DFT-PBEsol run on K2NiF4-type F4MgRb2 finished: calculated density = 4.005 g cm⁻³, average nearest-neighbour interatomic distance = 2.243 Å, a = 4.048 Å, unit-cell edge length c = 13.72 Å, Rb-site bond length averaged over the 9 nearest neighbours = 2.863 Å [experimental value: a = 4.055, c = 13.79 Å (K2NiF4 type)]
SCAN run on CdCl2, sheet finished: lowest optical phonon frequency at Γ (imaginary shown as negative) = 106.2 cm-1
DFT-r2SCAN run on TaW [#156] finished: ΔHf = 0.3 eV/atom
DFT (LDA) run on CNNbTa [#123], +2.4% biaxial strain in the (001) plane finished: calculated band gap Eg = 0.0 eV
PBE0 run on GeHfO4 [#65], on the lattice of GeTiO4 finished: calculated minimum direct band gap = 4.402 eV
RPBE+D3 run on LuGaO3 [P3m1] finished: volume per atom = 13 Å3/atom
DFT-r2SCAN run on FH2Sc [#123], on the lattice of InH2F finished: calculated band gap Eg = 2.6 eV
DFT-PBE run on MoReS4, sheet (remark: without LO-TO splitting) finished: ω_max(Γ) = 411 cm-1